Calculated properties

formula & symmetry & system & theory & remark & result \\
\hline
rhombohedral Ag3TaSSe3 & R3m & - & r2SCAN & - & volume 29.6 Å³/atom \\
tetragonal YScSe2 & P4/mmm & - & HSE06 & - & elastic constant C13 27.67 GPa; elastic constant C33 199.6 GPa; elastic constant C44 17.26 GPa; Poisson's ratio (Hill average) 0.321; longitudinal speed of sound in a polycrystal 4.922 km/s; transverse speed of sound in a polycrystal 2.527 km/s \\
rhombohedral ordered AlP0.6Sb0.4 & R3m & -3% isotropic strain within the (10-10) plane & PBEsol & - & energy relative to the unstrained cell 18.03 meV/atom; mean in-plane stress, positive in tension -4.137 GPa \\
CaRhSi & P4/nmm & - & SevenNet-0 (machine-learned potential) & - & formation energy -0.90 eV/atom \\
rhombohedral Ra2LaSbO6 & R-3 & -1.5% axial strain in the [11-20] direction & PBEsol & - & mean transverse strain 0.528 % \\
TaTiSi2As2 & P4mm & - & PBEsol+DMFT & - & largest lasting moment of a d shell in the paramagnet 0.066 μB; largest instantaneous moment of a d shell 1.611 μB; mass enhancement of the quasiparticles 1.048 \\
cubic TiNb & Fd-3m & - & r2SCAN & without LO-TO splitting & highest zone-center phonon 226 cm-1 \\
hexagonal In3NP2 & P63mc & - & PBEsol & - & formation energy 0.02 eV/atom \\